Al2BaBi2O7 (#155), arsenic replacing bismuth, substitution level 1/8 / hybrid DFT (HSE06) / lattice parameter along the a axis 5.492 Å / lattice parameter c 24.28 Å / average of the 3 shortest interatomic distances from the doping site 1.770 Å / relative variation of the volume per atom -1.144 %
AuI4K5 (#139) / hybrid DFT (HSE06) / calculated max. energy gap near E_F 3.512 eV / calculated HOMO-LUMO energy gap ΔE_HL 3.512 eV
Al9NbTi2 (#71), (001) surface plane, 11.5 Å thick layer / hybrid DFT (HSE06) / workfunction 4.44 eV
Sn7ZnO8 (Amm2), Al substituting for Sn (site 2 of 5), 1 in 14 / r²SCAN+rVV10 / substitutional energy -1.55 eV
CuHgIS (#33), (100) surface plane, 10.6 Å thick layer / DFT (LDA) / ionisation energy 5.40 eV
Ga2HgSe2 (#12), (010) surface plane, 5.6 Å thick layer / DFT (r2SCAN) (remark: doubtful: it includes the strain energy of another functional's geometry) / specific surface energy 0.54 J m-2
In2Ga3P3S3 (Pm), neutral S vacancy (2-fold site), 33-atom cell, from the pure elements / BEEF-vdW (remark: doubtful: it includes the strain energy of another functional's geometry) / formation energy 0.91 eV
AlAs2In3P2 (#38), gallium replacing indium (site 2 of 2), substitution level 1/12 / hybrid DFT (HSE06) / calculated max. energy gap near E_F 1.368 eV / calculated HOMO-LUMO energy gap ΔE_HL 1.368 eV